DFT results

Calculations on Zn3HgS4 in No. 156 (+2% biaxial (0001) strain at constant perpendicular cell length) with DFT-r2SCAN (remark: without LO-TO splitting) yield a maximum zone-center phonon frequency (no LO-TO splitting) of 324 cm⁻¹. Calculations on PbCd2SiP4 in No. 121 with PET-OMat-S (machine-learned potential) (remark: without LO-TO splitting) yield a maximum zone-center phonon frequency (no LO-TO splitting) of 448 cm⁻¹. With DFT-PBEsol, we obtain for BiGa2FeO6 in R3 (remark: not the ground state; without LO-TO splitting) a maximum zone-center phonon frequency (no LO-TO splitting) of 649 cm⁻¹. With DFT-PBEsol, we obtain for PbIn2C in No. 194 (remark: without LO-TO splitting) a maximum zone-center phonon frequency (no LO-TO splitting) of 352 cm⁻¹. Calculations on AlIrLu in No. 189 (-3.6% biaxial (0001) strain at constant perpendicular cell length) with PET-OMAD-S (machine-learned potential) (remark: without LO-TO splitting) yield a maximum zone-center phonon frequency (no LO-TO splitting) of 412 cm⁻¹. Calculations on CuCo7Nb3Ti in No. 160 with MACE-MPA-0 (machine-learned potential) (remark: without LO-TO splitting) yield a maximum zone-center phonon frequency (no LO-TO splitting) of 339 cm⁻¹. Calculations on AlScCu2Se4 in No. 39 with PET-OMAD-S (machine-learned potential) (remark: without LO-TO splitting) yield a maximum zone-center phonon frequency (no LO-TO splitting) of 377 cm⁻¹. With DFT-HSE06, we obtain for antiperovskite CuCo3N (remark: without LO-TO splitting) a maximum zone-center phonon frequency (no LO-TO splitting) of 686 cm⁻¹. Calculations on InAu6La2 in No. 225 with PET-MAD-S 1.6 (machine-learned potential) (remark: without LO-TO splitting) yield a maximum zone-center phonon frequency (no LO-TO splitting) of 177 cm⁻¹. With DFT-PBEsol, we obtain for CdPd2MgSr in No. 119 (remark: without LO-TO splitting) a maximum zone-center phonon frequency (no LO-TO splitting) of 231 cm⁻¹. Calculations on C14H8S6 in No. 14 (at 1 GPa) with r2SCAN+D3(BJ) (remark: without LO-TO splitting) yield a maximum zone-center phonon frequency (no LO-TO splitting) of 3281 cm⁻¹. Calculations on Ga6O in No. 166 with MACE-MPA-0 (machine-learned potential) (remark: without LO-TO splitting) yield a maximum zone-center phonon frequency (no LO-TO splitting) of 506 cm⁻¹. Calculations on Ni5Pt3 in No. 119 with EAM (force field) (remark: without LO-TO splitting) yield a maximum zone-center phonon frequency (no LO-TO splitting) of 267 cm⁻¹. Calculations on Ga2Ti2Fe in No. 127 with SevenNet-0 (machine-learned potential) (remark: without LO-TO splitting) yield a maximum zone-center phonon frequency (no LO-TO splitting) of 296 cm⁻¹. Calculations on CrAsSiO in No. 51 with PET-OMat-S (machine-learned potential) (remark: without LO-TO splitting) yield a maximum zone-center phonon frequency (no LO-TO splitting) of 461 cm⁻¹. With MACE-MPA-0 (machine-learned potential), we obtain for Nb2HfP in No. 63 (remark: without LO-TO splitting) a maximum zone-center phonon frequency (no LO-TO splitting) of 314 cm⁻¹.